DFT results

| compound | symmetry | system | method | cell volume per atom [Å³/atom] |
|---|---|---|---|---|
| orthorhombic Au1 Pb4 | No. 68 | initial space group Ccce | MS2 | 28 |